First-principles data

## ZrTi3N4 (Imma)
PW91 results
average DOS within approximately ±0.4 eV of the Fermi level: 0.423 states/eV per atom